We ran LAK ΔSCF on r2SCAN geometries on a Ga atom (with a share of the trapped electrons; neighbours O at 1.89, 1.92, 1.95 and 1.96 Å; nearest metal In at 2.62 Å; 1.95 Å from the defect) at an O vacancy (charge 0; the missing O was bonded to 2 In and 2 Ga; nearest metals In at 1.6 Å, Ga at 2.0 Å, Ga at 2.4 Å, In at 2.6 Å and Zn at 2.9 Å) in amorphous InGaZnO4 (remark: not checked against measurements; a learned potential made the glass) and found that its Ga 2p core-level binding energy shift relative to the Ga average in the defect-free film is -0.23 eV.